Computed values

When the (010) face of orthorhombic NiSi (Pnma, b shortest), initially bare, with fluorine adsorbed at an areal density of 3.5 atoms nm⁻² (surface unit cell of 1.13 nm²) is calculated with r²SCAN+rVV10 (remark: the starting surface has a lower form), the total number of ruptured back bonds in the cell is 0.0.

We ran rev-vdW-DF2//r²SCAN+rVV10 on PH3 on AlN(0001) terminated by a 3:1 mix of NH2 and NH3 on the top Al atoms (molecular adsorption, coverage 1.00 nm⁻²) (remark: not checked against measurements; the slab has an unscreened polarization field) and found that its binding energy to the surface (negative if bound) is -0.20 eV.

When the aqueous hydrolysis of the silicon model compound Si(SiH3)2(OH)-SiH3 at the Si-Si bond (direct mechanism in pure water, no adduct, 3 extra explicit H2O, alternative to the lowest-energy path found) is calculated with r²SCAN-D4/SMD//B3LYP-D4 (remark: this method missed its lab check), the Gibbs free energy of activation ΔG‡ at 25 °C for the greatest climb from the reactants or any previously reached minimum is 104.6 kJ/mol.

We ran B2GP-PLYP-D3(BJ)//ωB97X-D3(BJ) on the gas-phase dissociative ionization e⁻ + InMe(CF3) → In(CF3) + CH3⁺ + 2 e⁻ (remark: not checked against measurements) and found that its E_th (thermochemical, 0 K) is 10.62 eV.

When one impact of a neutral 25 eV Ar atom on chlorinated monoclinic HfO2(-111), with 2.3 terminal Cl and 6.9 bridging Cl per nm² (incident along the normal, aimed at a point 0.1 Å from the highest Hf atom, on a line that passes 0.10 Å from Hf at the top and 1.27 Å from O 1.5 Å below the top, slab at 0 K, at the moment of the greatest force on the projectile) is calculated with PBEsol on r²SCAN geometries (remark: not checked against measurements; one trajectory, not a mean), the E_pot − E_pot(slab at rest, projectile at ∞) is 17.42 eV.

We ran r²SCAN with semicore states on an In atom (bonded to 6 O at 2.11 to 2.28 Å) in amorphous InGaZnO_x (In/Ga/Zn molar ratio 10/1/1) (quenched, defect-free, sample ID 3) (remark: such values missed their lab check, which had only other elements; a learned potential made the glass) and found that its C_Q(¹¹⁵In) is -73 MHz.

When YAgSi (P-62m) (structure optimized with r2SCAN) is calculated with r²SCAN + Boltzmann transport with a constant mean free path (remark: not checked against measurements), the orbital MR (B ⊥ I, Bλ = 100 T nm, three-axis average) is 3.2 %, the orbital MR (B ⊥ I, Bλ = 1000 T nm, three-axis average) is 110 %, the longitudinal orbital MR (three-axis average, field × mean free path = 100 T nm) is 0.91 % and the longitudinal orbital MR (three-axis average, field × mean free path = 1000 T nm) is 16 %.

We ran ωB97M-V//ωB97X-D3(BJ) on gaseous MoO(acac)2 (name: bis(acetylacetonato)oxomolybdenum) and found that its weight of Mo-centered 4d orbitals in the vertical-ionization hole orbital is 87 %, its weight of O-centered 2p orbitals in the vertical-ionization hole orbital is 8 % and its root-mean-square radius of the orbital emptied on vertical ionisation is 1.3 Å.

When the reaction [C11H19O2]* + Mo(CO)6 → [C11H19O2]Mo(CO)5* + CO at a full inhibitor layer of 2,2,6,6-tetramethyl-3,5-heptanedione (enol) (bound by Hthd + NH2* → C11H19O2* + NH3; 1.7 per nm²), less one molecule per cell, on amorphous Si3N4 surface with 4.3 NH2 nm⁻² and 4.3 NH nm⁻² (A = 1.16 nm², P = 10 Pa) is calculated with transition-state theory on ωB97M-V//r²SCAN+rVV10 (remark: not checked against measurements; its edge-sharing tetrahedra may be unusually reactive; one patch of a glass that a learned potential made; the reference layer relaxed to a lower form; the slab has a lower form; with estimated vibrations), the log10(k/s⁻¹) from the adsorbed state at 250 °C is -4.3.

We ran LAK on r²SCAN geometries on an O atom (bonded to 1 In and 3 Zn; to 1 In and 4 Zn without the defect; 3.73 Å from the defect) at an O vacancy holding one H (charge +1; as H on metal; the missing O was bonded to 2 In and 1 Ga; nearest metals In at 2.1 Å, In at 2.4 Å, Zn at 2.6 Å, Ga at 2.7 Å and Zn at 3.1 Å) in amorphous InGaZnO_x (In/Ga/Zn molar ratio 2/1/1) (remark: such values missed their lab check; a learned potential made the glass) and found that its ¹⁷O QCC (C_Q) is 1.58 MHz.

We ran RPBE//rev-vdW-DF2 on AlH2(Me-amd) on IrAl(110) terminated by both Al and Ir (Me-amd: N,N'-dimethylacetamidinate) (remark: the same calculation in rev-vdW-DF2 missed its lab check on binding energies; a bond is so stretched that an adsorbate may be little more than its pieces) and found that its adsorption Gibbs free energy ΔG_ads(T, p) at T = 200 °C and p = 10 Pa, harmonic approximation is -1.71 eV, its adsorption Gibbs free energy ΔG_ads(T, p) at T = 300 °C and p = 10 Pa, harmonic approximation is -1.44 eV and its adsorption Gibbs free energy ΔG_ads(T, p) at T = 400 °C and p = 10 Pa, harmonic approximation is -1.17 eV.

When the removal of one surface atom as AlI3(g) on initially bare NiAl(110), after adsorbing 8.7 I per nm² (0.92 nm² cell) is calculated with r²SCAN+rVV10 (remark: not checked against measurements; a rebuilt layer, which a real surface needn't reach; an upper bound), the E_rem, lowest value among the sites found, any ligands sourced from the surface is 1.08 eV.

When an O atom (bonded to Mo, and to Ru of the surface; one of 2 alike) of intact adsorbed MoO2Cl2 on pristine Ru(0001) (at a coverage of 0.99/nm²) is calculated with r²SCAN+rVV10 (remark: partly dissociated, with a bond stretched by over 18%; at best metastable, as a reacted form is lower), the oxygen–molybdenum bond length is 1.79 Å, the r(O_ads–Ru_surf) is 2.08 Å and the height along the surface normal, measured from the adsorbate-free slab's topmost heavy atom is 2.2 Å.

We ran LDA on the 16-formula-unit anatase TiO2 cell containing 2 Dy_Ti and 1 oxygen vacancy (V_O) (most favorable arrangement found, cell and ions relaxed, space group Pm, axes referred to ideal anatase, a ≤ b) (remark: the same calculation in PBEsol on the r2SCAN+rVV10 structure missed its lab check; the anatase cell is probably only metastable) and found that its optical relative permittivity parallel to a is 6.25, its optical dielectric constant along the b axis is 5.94 and its optical permittivity ε_∞ along c is 5.65.

We ran LAK on r²SCAN geometries on an O atom (bonded to 3 In; 3.58 Å from the defect) at interstitial H (charge -1; as H on metal; nearest metals Zn at 1.7 Å, In at 2.1 Å, Zn at 2.9 Å, In at 2.9 Å and Ga at 3.3 Å) in amorphous InGaZnO4 of low density (4.75 g/cm³) (remark: such values missed their lab check; a learned potential made the glass; usually not the lowest form at this charge) and found that its ¹⁷O QCC (C_Q) is 4.06 MHz.

We ran r²SCAN+rVV10 on rev-vdW-DF2 geometries on an ordered monolayer of the thiol C11H24S (R-SH → RS* + ½ H2, R = undecyl) on pristine Cu(111) (5.21 × 10¹⁴ molecules/cm², 2 per cell) (remark: this kind of calculation missed its lab check; without the metal adatoms that real thiolates bind; such changes were mostly too negative) and found that its ΔWF upon coating is -1.50 eV.